DFT results

CCSD(T)//ωB97X-D3(BJ) predicts that the gas-phase dissociation CHFI → CHI + F (remark: not checked against measurements; a ground state's spin is unsure; spin-contaminated) has a ΔE_diss(0 K) of 4.75 eV.